Simulation summary

Within HSEsol, TaPt2 (Immm, No. 71) is found to have a computed bandgap energy of 0.00 eV.

NaLuS2 (sodium lutetium sulfide) (R-3m, No. 166) (-1.5% biaxial strain parallel to (0001)) was studied in OFR2, where its computed bandgap energy equals 2.16 eV.

RbSe (Immm, No. 71) (cell parameters taken from KSe) was studied in HSE06, where its computed bandgap energy equals 2.12 eV.

ScGaAl2N4 (Pm, No. 6) was studied in HSE06, where its computed bandgap energy equals 4.34 eV.

TiCo2P2 (P-3m1, No. 164) was studied in PBEsol+DMFT, where its computed bandgap energy equals 0.00 eV.

Within r2SCAN, NaGaTe2 (P-4m2, No. 115) is found to have a computed bandgap energy of 0.67 eV.

Hg2Br3I (Cm) (at 1 GPa) was studied in DD-r²SCANH, where its computed bandgap energy equals 3.47 eV.

Mg2CdZn2Se5 (I-4m2, No. 119) was studied in PBE0-1/3+SOC, where its computed bandgap energy equals 3.54 eV.

Within PBEsol, CaSrSi (F-43m, No. 216) is found to have a computed bandgap energy of 0.35 eV.

Within HSE06, Cu2Ga2GeO6 (C2/m) (at 9 GPa) is found to have a computed bandgap energy of 2.63 eV.

Within r²SCANh, CaReBr5Cl (P1) (on the lattice of CaMnBr5Cl) is found to have a computed bandgap energy of 2.36 eV.

Within HSE06, RhPt5 (Cmmm, No. 65) (+3% biaxial strain parallel to (010)) is found to have a computed bandgap energy of 0.00 eV.

Rh3In2S2 shandite was studied in HSE06, where its computed bandgap energy equals 0.00 eV.

HgMg3SeTe3 (P3m1, No. 156) was studied in HSE06, where its computed bandgap energy equals 1.39 eV.

Within r2SCAN, NbWPt2 (Pmmm, No. 47) is found to have a computed bandgap energy of 0.00 eV.

BeCdGe2As4 (I-4, No. 82) (uniaxially strained by -1% along [001]) was studied in PBEsol, where its computed bandgap energy equals 0.32 eV.

Within LDA, Cd3Mg2Se5 (R3m, No. 160) is found to have a computed bandgap energy of 0.79 eV.

Li2MgZnN2 (R3m, No. 160) (strained +1.5% in shear between [11-20] and [1-100]) was studied in DSH, where its computed bandgap energy equals 3.13 eV.

Cs3TlF4 (R3m, No. 160) was studied in HSE06, where its computed bandgap energy equals 5.19 eV.

Within HSE06, Cs3Br2I (P-3m1, No. 164) (cell parameters taken from Cs3Cl2I) is found to have a computed bandgap energy of 5.06 eV.

CdAlSiN3 (P21) (+3% biaxial strain in the (100) plane) was studied in LDA, where its computed bandgap energy equals 1.98 eV.

Within HISS+SOC, BeZn3Te4 (R3m, No. 160) (strained +4.5% in shear between [1-100] and [0001]) is found to have a computed bandgap energy of 2.53 eV.

Y2O2Te (I4/mmm) (+1.6% uniaxial strain along [100]) was studied in PBEsol, where its computed bandgap energy equals 0.92 eV.

InGa2B2P5 (R3m, No. 160) (P = 1.5 GPa) was studied in HSE12s+SOC, where its computed bandgap energy equals 0.75 eV.